First-principles data

According to HISS, hafnium-site chromium (CrHf) in monoclinic hafnium dioxide (net spin 3 μB at charge -1 and 4 μB at charge -2) (remark: the host also self-traps holes; such values missed their lab check) has a vertical emission energy for radiative hole capture at charge state -2 of 2.81 eV and a vertical hole photoionization energy of the defect in charge state -1 of 6.52 eV.